Calculated properties

compound & space group & functional & result \\
\hline
Rh$_{5}$Ga$_{4}$Al & P4/mmm, No. 123 & DFT-r2SCAN & ε$_{2}$ at 0.5 eV excluding the intraband (Drude) term 15; ε$_{2}$ at 0.75 eV excluding the intraband (Drude) term 22; ε$_{2}$ at 1 eV excluding the intraband (Drude) term 22; ε$_{2}$ at 1.25 eV excluding the intraband (Drude) term 19; ε$_{2}$ at 1.5 eV excluding the intraband (Drude) term 17; ε$_{2}$ at 2 eV excluding the intraband (Drude) term 13 \\
BaPd$_{3}$P$_{2}$ & C2/m, No. 12 & DFT-r2SCAN & ε$_{2}$ at 3 eV excluding the intraband (Drude) term 7.5; ε$_{2}$ at 5 eV excluding the intraband (Drude) term 5.5 \\
ScRu2Si & Cmcm & DFT-r2SCAN & ε$_{2}$ at 3 eV excluding the intraband (Drude) term 17; ε$_{2}$ at 5 eV excluding the intraband (Drude) term 10 \\
BaPtSnSi$_{2}$ & I4mm, No. 107 & DFT-r2SCAN & ε$_{2}$ at 3 eV excluding the intraband (Drude) term 15; ε$_{2}$ at 5 eV excluding the intraband (Drude) term 7.8 \\
Ag$_{2}$Au$_{6}$Zn & P4$_{2}$/mnm, No. 136 & DFT-r2SCAN & ε$_{2}$ at 0.5 eV excluding the intraband (Drude) term 99; ε$_{2}$ at 0.75 eV excluding the intraband (Drude) term 35; ε$_{2}$ at 1 eV excluding the intraband (Drude) term 16; ε$_{2}$ at 1.25 eV excluding the intraband (Drude) term 8.5; ε$_{2}$ at 1.5 eV excluding the intraband (Drude) term 5.3; ε$_{2}$ at 2 eV excluding the intraband (Drude) term 2.6 \\
SrPd2SbAs & I4/mmm & DFT-r2SCAN & ε$_{2}$ at 3 eV excluding the intraband (Drude) term 8.3; ε$_{2}$ at 5 eV excluding the intraband (Drude) term 6.4 \\
Ta$_{3}$GaB$_{2}$ & P6$_{3}$/mmc, No. 194 & DFT-r2SCAN & ε$_{2}$ at 0.5 eV excluding the intraband (Drude) term 41; ε$_{2}$ at 0.75 eV excluding the intraband (Drude) term 39; ε$_{2}$ at 1 eV excluding the intraband (Drude) term 26; ε$_{2}$ at 1.25 eV excluding the intraband (Drude) term 21; ε$_{2}$ at 1.5 eV excluding the intraband (Drude) term 23; ε$_{2}$ at 2 eV excluding the intraband (Drude) term 23 \\
La$_{4}$GaSbN & Cmcm, No. 63 & r2SCAN+rVV10 & ε$_{2}$ at 3 eV excluding the intraband (Drude) term 8.4; ε$_{2}$ at 5 eV excluding the intraband (Drude) term 7.9 \\
BaRhZn$_{3}$ & C2/m, No. 12 & DFT-r2SCAN & ε$_{2}$ at 3 eV excluding the intraband (Drude) term 6.5; ε$_{2}$ at 5 eV excluding the intraband (Drude) term 4.8 \\
Y$_{8}$SnAs$_{3}$Te$_{4}$ & R-3m, No. 166 & r2SCAN+rVV10 & ε$_{2}$ at 3 eV excluding the intraband (Drude) term 8.3; ε$_{2}$ at 5 eV excluding the intraband (Drude) term 9.9 \\
Mg$_{6}$RhGa$_{2}$ & P-62m, No. 189 & DFT-r2SCAN & ε$_{2}$ at 3 eV excluding the intraband (Drude) term 13; ε$_{2}$ at 5 eV excluding the intraband (Drude) term 2.7 \\
Nb6MnAl2 & P-62m & DFT-r2SCAN & ε$_{2}$ at 0.5 eV excluding the intraband (Drude) term 70; ε$_{2}$ at 0.75 eV excluding the intraband (Drude) term 49; ε$_{2}$ at 1 eV excluding the intraband (Drude) term 40; ε$_{2}$ at 1.25 eV excluding the intraband (Drude) term 36; ε$_{2}$ at 1.5 eV excluding the intraband (Drude) term 33; ε$_{2}$ at 2 eV excluding the intraband (Drude) term 25 \\
Sr$_{2}$NiPdIn$_{4}$ & Amm2, No. 38 & DFT-r2SCAN & ε$_{2}$ at 3 eV excluding the intraband (Drude) term 12; ε$_{2}$ at 5 eV excluding the intraband (Drude) term 4.2 \\
Ta$_{6}$NbIr & Cmmm, No. 65 & DFT-r2SCAN & ε$_{2}$ at 0.5 eV excluding the intraband (Drude) term 97; ε$_{2}$ at 0.75 eV excluding the intraband (Drude) term 38; ε$_{2}$ at 1 eV excluding the intraband (Drude) term 39; ε$_{2}$ at 1.25 eV excluding the intraband (Drude) term 42; ε$_{2}$ at 1.5 eV excluding the intraband (Drude) term 35; ε$_{2}$ at 2 eV excluding the intraband (Drude) term 24 \\
YbPdAl$_{2}$ & Cmcm, No. 63 & DFT-r2SCAN & ε$_{2}$ at 0.5 eV excluding the intraband (Drude) term 103; ε$_{2}$ at 0.75 eV excluding the intraband (Drude) term 51; ε$_{2}$ at 1 eV excluding the intraband (Drude) term 29; ε$_{2}$ at 1.25 eV excluding the intraband (Drude) term 29; ε$_{2}$ at 1.5 eV excluding the intraband (Drude) term 20; ε$_{2}$ at 2 eV excluding the intraband (Drude) term 14 \\
Au$_{2}$ZnSn$_{2}$ & P2$_{1}$/m, No. 11 & DFT-r2SCAN & ε$_{2}$ at 3 eV excluding the intraband (Drude) term 9.8; ε$_{2}$ at 5 eV excluding the intraband (Drude) term 4.1 \\
Sc$_{5}$Mg$_{2}$Ir$_{2}$In & P4/mbm, No. 127 & DFT-r2SCAN & ε$_{2}$ at 0.5 eV excluding the intraband (Drude) term 101; ε$_{2}$ at 0.75 eV excluding the intraband (Drude) term 48; ε$_{2}$ at 1 eV excluding the intraband (Drude) term 26; ε$_{2}$ at 1.25 eV excluding the intraband (Drude) term 19; ε$_{2}$ at 1.5 eV excluding the intraband (Drude) term 17; ε$_{2}$ at 2 eV excluding the intraband (Drude) term 15 \\
HfVAl$_{6}$ & P4/mmm, No. 123 & DFT-r2SCAN & ε$_{2}$ at 0.5 eV excluding the intraband (Drude) term 33; ε$_{2}$ at 0.75 eV excluding the intraband (Drude) term 28; ε$_{2}$ at 1 eV excluding the intraband (Drude) term 20; ε$_{2}$ at 1.25 eV excluding the intraband (Drude) term 21; ε$_{2}$ at 1.5 eV excluding the intraband (Drude) term 25; ε$_{2}$ at 2 eV excluding the intraband (Drude) term 22 \\
BaZnAsO & P-3m1, No. 164 & DFT-r2SCAN & ε$_{2}$ at 3 eV excluding the intraband (Drude) term 3.3; ε$_{2}$ at 5 eV excluding the intraband (Drude) term 9.1 \\
CaAuGa$_{2}$ & Cmcm, No. 63 & DFT-r2SCAN & ε$_{2}$ at 3 eV excluding the intraband (Drude) term 15; ε$_{2}$ at 5 eV excluding the intraband (Drude) term 5.8 \\
LaTi2Rh2 & I4/mmm & DFT-r2SCAN & ε$_{2}$ at 0.5 eV excluding the intraband (Drude) term 56; ε$_{2}$ at 0.75 eV excluding the intraband (Drude) term 33; ε$_{2}$ at 1 eV excluding the intraband (Drude) term 27; ε$_{2}$ at 1.25 eV excluding the intraband (Drude) term 30; ε$_{2}$ at 1.5 eV excluding the intraband (Drude) term 29; ε$_{2}$ at 2 eV excluding the intraband (Drude) term 22 \\
ScZrS$_{3}$ & P-6c2, No. 188 & DFT-r2SCAN & ε$_{2}$ at 3 eV excluding the intraband (Drude) term 4.8; ε$_{2}$ at 5 eV excluding the intraband (Drude) term 6.5 \\
TaNb$_{2}$Ru$_{5}$B$_{2}$ & P4/mbm, No. 127 & DFT-r2SCAN & ε$_{2}$ at 0.5 eV excluding the intraband (Drude) term 2.4; ε$_{2}$ at 0.75 eV excluding the intraband (Drude) term 4.4; ε$_{2}$ at 1 eV excluding the intraband (Drude) term 13; ε$_{2}$ at 1.25 eV excluding the intraband (Drude) term 23; ε$_{2}$ at 1.5 eV excluding the intraband (Drude) term 25; ε$_{2}$ at 2 eV excluding the intraband (Drude) term 30 \\
TaFeRh$_{2}$ & P4/mmm, No. 123 & DFT-r2SCAN & ε$_{2}$ at 0.5 eV excluding the intraband (Drude) term 23; ε$_{2}$ at 0.75 eV excluding the intraband (Drude) term 19; ε$_{2}$ at 1 eV excluding the intraband (Drude) term 18; ε$_{2}$ at 1.25 eV excluding the intraband (Drude) term 16; ε$_{2}$ at 1.5 eV excluding the intraband (Drude) term 22; ε$_{2}$ at 2 eV excluding the intraband (Drude) term 37 \\
Cu$_{3}$GeSe$_{2}$S$_{2}$ & C2, No. 5 & DFT-r2SCAN & ε$_{2}$ at 3 eV excluding the intraband (Drude) term 4.1; ε$_{2}$ at 5 eV excluding the intraband (Drude) term 6.7 \\
Ba$_{2}$CdGa$_{7}$ & P-4m2, No. 115 & DFT-r2SCAN & ε$_{2}$ at 3 eV excluding the intraband (Drude) term 18; ε$_{2}$ at 5 eV excluding the intraband (Drude) term 5.2 \\
CaSc$_{2}$Pd$_{9}$ & R-3m, No. 166 & DFT-r2SCAN & ε$_{2}$ at 0.5 eV excluding the intraband (Drude) term 64; ε$_{2}$ at 0.75 eV excluding the intraband (Drude) term 44; ε$_{2}$ at 1 eV excluding the intraband (Drude) term 46; ε$_{2}$ at 1.25 eV excluding the intraband (Drude) term 40; ε$_{2}$ at 1.5 eV excluding the intraband (Drude) term 32; ε$_{2}$ at 2 eV excluding the intraband (Drude) term 19 \\
LaZr$_{5}$ & P-6m2, No. 187 & DFT-r2SCAN & ε$_{2}$ at 3 eV excluding the intraband (Drude) term 15; ε$_{2}$ at 5 eV excluding the intraband (Drude) term 6.4 \\
Nb4AuC2S & P-6m2 & DFT-r2SCAN & ε$_{2}$ at 3 eV excluding the intraband (Drude) term 16; ε$_{2}$ at 5 eV excluding the intraband (Drude) term 9.7 \\
TaRh$_{2}$Zn & Fm-3m, No. 225 & DFT-r2SCAN & ε$_{2}$ at 0.5 eV excluding the intraband (Drude) term 15; ε$_{2}$ at 0.75 eV excluding the intraband (Drude) term 34; ε$_{2}$ at 1 eV excluding the intraband (Drude) term 36; ε$_{2}$ at 1.25 eV excluding the intraband (Drude) term 27; ε$_{2}$ at 1.5 eV excluding the intraband (Drude) term 15; ε$_{2}$ at 2 eV excluding the intraband (Drude) term 16 \\
YPt$_{2}$CuSi$_{2}$ & P-3m1, No. 164 & DFT-r2SCAN & ε$_{2}$ at 0.5 eV excluding the intraband (Drude) term 40; ε$_{2}$ at 0.75 eV excluding the intraband (Drude) term 19; ε$_{2}$ at 1 eV excluding the intraband (Drude) term 15; ε$_{2}$ at 1.25 eV excluding the intraband (Drude) term 16; ε$_{2}$ at 1.5 eV excluding the intraband (Drude) term 12; ε$_{2}$ at 2 eV excluding the intraband (Drude) term 10 \\
TaPd$_{2}$Au$_{6}$ & C2/m, No. 12 & DFT-r2SCAN & ε$_{2}$ at 3 eV excluding the intraband (Drude) term 16; ε$_{2}$ at 5 eV excluding the intraband (Drude) term 6.7 \\